ligand-exchange pathway from ZrHF$_{3}$ + AlH$_{3}$ to ZrH$_{2}$F$_{2}$ + AlH$_{2}$F in the gas phase by ωB97M-V//ωB97X-D3(BJ) (remark: not checked against measurements) -> ΔH$_{rxn}$ at 298 K 42.8 kJ mol⁻¹, ΔG of reaction at 100 °C and 1 bar 37.4 kJ mol⁻¹, ΔG of reaction at 200 °C and 1 bar 35.9 kJ mol⁻¹, ΔG of reaction at 300 °C and 1 bar 34.4 kJ mol⁻¹, ΔG of reaction at 400 °C and 1 bar 32.9 kJ mol⁻¹